First-principles data

Calculations on the band of the O-H stretch of OH bonded to Hf (the 3rd highest in wavenumber of 3 such; one mode per cell) at the reacting site before the step Hf-O-H* + SiH(NMe2)3 → Hf-O-SiH(NMe2)2* + HNMe2 (earlier: HfCl4 binds at O-H and loses Cl as HCl, then H2O replaces the grafted group's Cl with OH, releasing HCl (three times)) on alpha-cristobalite SiO₂ (101) surface carrying 4.9 × 10¹⁴ single silanols/cm² (lateral cell size 1.6 nm²) with r2SCAN+rVV10 yield a mean length of the stretching bonds of 0.962 Å and a Cartesian force constant between the bond's two atoms (along the bond) of 49.6 eV/Å².